DFT results

A (001) slab of Pt6Cu5Sb (about 12 Å thick (on the ordered crystal's own axes), with Au for the outermost Cu) was studied in DFT (PBEsol), where its mean distance to the nearest neighbour equals 2.624 Å, its height between the outermost atoms equals 11.00 Å and its distance from a replaced site to the nearest atom of the rest of the film equals 2.685 Å. Within DFT (PBEsol), the (010) face of CaAg3Ga3 (space group P2_1/m) (8.7 Å film) is found to have a mean distance to the nearest neighbour of 2.659 Å, a distance between the film's outermost nuclei of 7.121 Å and a shortest distance between two atoms of 2.551 Å. A sheet of ScGeTe3 (space group P21/m) (2 layers) was studied in r2SCAN+rVV10, where its mean distance to the nearest neighbour equals 2.781 Å, its height between the outermost atoms equals 17.31 Å and its mean spacing of the layers equals 10.32 Å. The (11-20) face of Zr3TiAs4 (space group P3m1) (7.5 Å film) was studied in r2SCAN meta-GGA, where its mean distance to the nearest neighbour equals 2.574 Å, its distance between the film's outermost nuclei equals 6.265 Å and its shortest distance between two atoms equals 2.435 Å. Within r2SCAN+D3(BJ), a two-dimensional crystal of InGaSe2 (space group P3m1) (1 layer) is found to have a mean distance to the nearest neighbour of 2.556 Å, a height between the outermost atoms of 5.073 Å and a lattice constant a of 3.877 Å. The (11-20) face of Ag3Cu2Al3 (space group P3m1) (7.1 Å film) was studied in r2SCAN meta-GGA, where its mean distance to the nearest neighbour equals 2.569 Å, its distance between the film's outermost nuclei equals 5.873 Å and its shortest distance between two atoms equals 2.346 Å. The (110) face of orthorhombic platinum silicide (space group Pnma) (6.1 Å film) was studied in r2SCAN meta-GGA, where its mean distance to the nearest neighbour equals 2.354 Å, its distance between the film's outermost nuclei equals 5.371 Å and its shortest distance between two atoms equals 2.326 Å. Within r2SCAN meta-GGA, the (110) face of Sn3AsTe2 (space group I4/mmm) (9.1 Å film) is found to have a mean distance to the nearest neighbour of 2.892 Å, a distance between the film's outermost nuclei of 6.397 Å and a shortest distance between two atoms of 2.769 Å. Within r2SCAN+D3(BJ), a two-dimensional crystal of NbSn2PtS8 (space group P2/m) (1 layer) is found to have a mean distance to the nearest neighbour of 2.453 Å, a height between the outermost atoms of 2.871 Å, a lattice constant a of 6.309 Å and a lattice constant b of 7.151 Å. The (100) face of LaBiO3 (space group Pnma) (9.7 Å film) was studied in r2SCAN meta-GGA, where its mean distance to the nearest neighbour equals 2.164 Å, its distance between the film's outermost nuclei equals 8.244 Å and its shortest distance between two atoms equals 2.100 Å. Within HSE06 hybrid DFT, the (110) face of InGeI3 (space group Cmcm) (8.3 Å film) is found to have a mean distance to the nearest neighbour of 2.898 Å, a distance between the film's outermost nuclei of 7.182 Å and a shortest distance between two atoms of 2.718 Å. Within r2SCAN meta-GGA, the (010) face of Ba3Ag2Sn2 (space group C2/m) (4.9 Å film) is found to have a mean distance to the nearest neighbour of 2.960 Å, a distance between the film's outermost nuclei of 3.257 Å and a shortest distance between two atoms of 2.712 Å. The (001) face of ScCu2Si (space group Cmcm) (9.5 Å film) was studied in r2SCAN meta-GGA, where its mean distance to the nearest neighbour equals 2.435 Å, its distance between the film's outermost nuclei equals 8.637 Å and its shortest distance between two atoms equals 2.269 Å. Within DFT (PBEsol), a (110) slab of Zr2PdAl (about 11 Å thick, with In for the outermost Al) is found to have a mean distance to the nearest neighbour of 2.844 Å, a height between the outermost atoms of 8.926 Å and a distance from a replaced site to the nearest atom of the rest of the film of 3.079 Å. Within DFT (PBEsol), the (100) face of iron platinum (space group C2/m) (8.6 Å film) is found to have a mean distance to the nearest neighbour of 2.571 Å, a distance between the film's outermost nuclei of 6.522 Å and a shortest distance between two atoms of 2.561 Å. Within HSE06 hybrid DFT, the (100) surface of BeZn3Se4 (space group I-42m) (5.5 Å film) is found to have a mean distance to the nearest neighbour of 2.224 Å, a distance between the film's outermost nuclei of 6.011 Å and a shortest distance between two atoms of 2.118 Å. Within DFT (PBEsol), a (001) film of Ba3Sr (about 14 Å thick ({110} on the underlying cubic axes), with Hg for the outermost Ba) is found to have a mean distance to the nearest neighbour of 3.161 Å, a height between the outermost atoms of 9.810 Å and a distance from a replaced site to the nearest atom of the rest of the film of 3.267 Å. The (100) face of Sc2CoAl4Ge2 (space group I4/mmm) (6.0 Å film) was studied in r2SCAN meta-GGA, where its mean distance to the nearest neighbour equals 2.528 Å, its distance between the film's outermost nuclei equals 4.263 Å and its shortest distance between two atoms equals 2.338 Å. The (110) face of Ta8Au (space group I4/mmm) (6.8 Å film) was studied in r2SCAN meta-GGA, where its mean distance to the nearest neighbour equals 2.803 Å, its distance between the film's outermost nuclei equals 4.550 Å and its shortest distance between two atoms equals 2.784 Å. Within r2SCAN meta-GGA, the (110) face of Co4Zn (space group I4/m) (11.8 Å film) is found to have a mean distance to the nearest neighbour of 2.421 Å, a distance between the film's outermost nuclei of 10.80 Å and a shortest distance between two atoms of 2.339 Å. The (11-20) surface of Pt2NiAgAl6 (space group P3m1) (4.2 Å film) was studied in r2SCAN meta-GGA, where its mean distance to the nearest neighbour equals 2.489 Å, its distance between the film's outermost nuclei equals 2.547 Å and its shortest distance between two atoms equals 2.372 Å. Within r2SCAN meta-GGA, the (001) surface of NbMoSi (space group Pnma) (12.0 Å film) is found to have a mean distance to the nearest neighbour of 2.530 Å, a distance between the film's outermost nuclei of 10.42 Å and a shortest distance between two atoms of 2.462 Å. Within HSE06 hybrid DFT, the (10-10) face of Ba2NiF6 (space group P-3m1) (9.9 Å film) is found to have a mean distance to the nearest neighbour of 2.167 Å, a distance between the film's outermost nuclei of 8.500 Å and a shortest distance between two atoms of 1.954 Å. Within r2SCAN meta-GGA, the (001) surface of In8Sn (space group I4/mmm) (5.0 Å film) is found to have a mean distance to the nearest neighbour of 3.185 Å, a distance between the film's outermost nuclei of 2.522 Å and a shortest distance between two atoms of 3.162 Å. The (001) face of diyttrium carbide (space group Fd-3m) (7.7 Å film) was studied in r2SCAN meta-GGA, where its mean distance to the nearest neighbour equals 2.407 Å, its distance between the film's outermost nuclei equals 5.298 Å and its shortest distance between two atoms equals 2.387 Å. Within HSE06 hybrid DFT, the (100) face of actinium oxybromide (space group P4/nmm) (6.4 Å film) is found to have a mean distance to the nearest neighbour of 2.714 Å, a distance between the film's outermost nuclei of 4.423 Å and a shortest distance between two atoms of 2.352 Å. Within DFT (PBEsol), the (100) face of Ag2F5 (space group C2/c) (13.5 Å film) is found to have a mean distance to the nearest neighbour of 2.002 Å, a distance between the film's outermost nuclei of 11.88 Å and a shortest distance between two atoms of 1.949 Å. The (110) face of Ti2NbRh3 (space group P4/mmm) (6.2 Å film) was studied in r2SCAN meta-GGA, where its mean distance to the nearest neighbour equals 2.591 Å, its distance between the film's outermost nuclei equals 4.562 Å and its shortest distance between two atoms equals 2.498 Å. Within r2SCAN meta-GGA, the (110) face of NbWO4 (space group I4_1md) (4.9 Å film) is found to have a mean distance to the nearest neighbour of 1.919 Å, a distance between the film's outermost nuclei of 4.283 Å and a shortest distance between two atoms of 1.856 Å. Within r2SCAN meta-GGA, the (100) surface of MnRh2Sb (space group I4/mmm) (6.1 Å film) is found to have a mean distance to the nearest neighbour of 2.654 Å, a distance between the film's outermost nuclei of 4.419 Å and a shortest distance between two atoms of 2.559 Å. Within r2SCAN meta-GGA, the (101) face of HfPd4Zn5 (space group P4/mmm) (6.0 Å film) is found to have a mean distance to the nearest neighbour of 2.553 Å, a distance between the film's outermost nuclei of 5.485 Å and a shortest distance between two atoms of 2.519 Å. Within DFT (PBEsol), the (001) surface of Fe2Pt2Ni5 (space group C2/m) (6.2 Å film) is found to have a mean distance to the nearest neighbour of 2.445 Å, a distance between the film's outermost nuclei of 4.105 Å and a shortest distance between two atoms of 2.404 Å.